DFT results

When the (100) surface of Na3W2O7 (space group Cmc21) is calculated with r²SCAN+rVV10, the surface energy per unit area is 0.55 J m-2.
We ran r²SCAN on Pb6ZrO8(011) (space group P21/c, #14) and found that its surface energy per unit area is 0.56 J m-2.
We ran r²SCAN on MgSi10C10(11-23) (space group R3m, #160) (remark: may be polar) and found that its surface energy per unit area is 3.09 J m-2.
We ran r²SCAN on LuTiTaO6(001) (space group Pnc2, #30) and found that its surface energy per unit area is 1.31 J m-2.
We ran r²SCAN+rVV10 on the (0001) facet of FeO(OH) (iron oxyhydroxide) (space group R3m, #160) (remark: may be polar) and found that its surface energy per unit area is 0.66 J m-2. Measurements on FeO(OH) (lepidocrocite (γ), Cmcm) find a mean surface energy of 0.62 J/m² (surface enthalpy, unhydrated surface).
When Ga3Si2As3(11-20) (space group R3m, #160) is calculated with r²SCAN, the surface energy per unit area is 0.84 J m-2.
We ran r²SCAN on BeSnP2(116) (space group I-42d, #122) and found that its surface energy per unit area is 1.07 J m-2.
We ran r²SCAN on ScWB4(21-2) (space group P2/m, #10) and found that its surface energy per unit area is 2.39 J m-2.
We ran r²SCAN+rVV10 on BaSn3S4(110) (space group Pm, #6) (remark: perhaps lowered by a distortion) and found that its surface energy per unit area is 0.44 J m-2.
When PaAu2Sn(101) (space group I4/mmm, #139) is calculated with r²SCAN, the surface energy per unit area is 0.99 J m-2.
We ran r²SCAN+rVV10 on the (105) surface of Sb3AsO6 (space group Pc) (remark: may be polar) and found that its surface energy per unit area is 0.42 J m-2.
We ran r²SCAN+rVV10 on SrBe11As2P6(105) (space group I-4m2, #119) (remark: may be polar) and found that its surface energy per unit area is 0.92 J m-2.